Simulation summary

reaction AlH(N(CH3)2)2* → AlH(N(CH3)2)* + N(CH3)2* on Al-terminated Ni2Al3(10-11); optB88-vdW//rev-vdW-DF2 (remark: this method puts whole depositions too far uphill); Δ_rE for separately adsorbed species: 0.22 eV